DFT results

Formula & Symmetry & System & lab value & Functional & Remark & Result \\
\hline
In3PAsBi & Pm, monoclinic & - & - & rSCAN & doubtful: it includes the strain energy of another functional's geometry & ΔHf -0.20 eV/atom \\
PdBi2 & I4/mmm, tetragonal & [110] axis strained uniaxially by -1.2% & - & PBE+D3(BJ) & without LO-TO splitting & highest optical phonon frequency at Γ 108 cm-1 \\
HfW2NbC4 & Pmm2 & - & - & MACE-MPA-0 (machine-learned potential) & - & ΔHf -0.18 eV/atom \\
SnGe6C & P3m1, trigonal & - & - & r2SCAN meta-GGA & - & average DOS within approximately ±0.2 eV of the Fermi level 0.045 states/eV per atom \\
Mg2Zn3S4Se & R3m & +4.5% uniaxial strain along [11-20] & - & GGA-PBE & - & average lateral strain -1.395 % \\
Gd2AuSn4 & P-4m2 & +2.4% uniaxial strain along [100] & - & GGA-PBEsol & - & average DOS within approximately ±0.2 eV of the Fermi level 0.539 states/eV per atom; degree of spin polarisation around EF -21.29 %; largest local spin magnetic moment μ_spin 6.794 Bohr magnetons; strain energy Es 2.423 meV per atom; applied uniaxial stress (σ > 0 for tension) 1.299 GPa \\
BiTeCl (bismuth telluride chloride) & - & nanosheet, uniaxial Δa/a0 = +1.6%, with a the shortest lattice vector & - & SevenNet-0 (machine-learned potential) & - & lowest optical phonon frequency at Γ (imaginary shown as negative) 54.49 cm-1 \\
BeInN & P21/c, monoclinic & - & - & GGA-PBEsol & - & ⟨d⟩ from the In site to its 11 NNs 2.887 angstrom \\
MnPtGa & P63/mmc & +0.5% uniaxial strain along [1-100] & - & GGA-PBEsol & - & average lateral strain -0.185 % \\
In4Au & Ccce, orthorhombic & - & - & GGA-PBEsol & - & ρ_calc 8.997 g/cm^3; average nearest-neighbor distance ⟨dNN⟩ 2.835 angstrom; a 6.272 angstrom; b-axis length 12.09 angstrom; c 6.388 angstrom; ⟨d⟩ from the In site to its 4 NNs 2.948 angstrom \\
ZnTe (zinc telluride) & - & - & shear modulus 23 GPa (polycrystal, 298 K), Young's modulus 61.1 GPa, C11 71.3 GPa (cubic), C12 40.7 GPa (cubic), C44 31.15 GPa (cubic, single crystal, 298 K) & r2SCAN meta-GGA & - & isotropic shear modulus μ (Hill approximation) 24.48 GPa; Hill Young's modulus EH 63.11 GPa; c11 70.86 GPa; c12 39.25 GPa; c44 32.83 GPa \\
GeSiO4 & P-3m1, trigonal & at 2 GPa & - & rigid-ion Morse (force field) & - & atomic volume 18.6 A^3/atom \\